[r2SCANh] Li2C6I (R3m): crystallographic density D_x = 3.06 g/cm3
[r2SCAN+rVV10] trigonal potassium hexachloroplumbate (P-31m, no. 162): magnetic moment per atom = 0.0 μB/atom
[r2SCAN, from the elastic constants] orthorhombic MgNb2O4 (magnesium niobium oxide) (Imm2, no. 44): longitudinal elastic wave velocity of the polycrystalline aggregate = 7.61 km s⁻¹, polycrystalline transverse sound velocity = 4.56 km s⁻¹, elastic Debye temperature = 665 K
[r2SCAN+rVV10] cubic Sr3Cd3Sb4 (strontium cadmium antimonide) (I-43d, no. 220) (remark: without LO-TO splitting): maximum zone-center phonon frequency (no LO-TO splitting) = 157 cm-1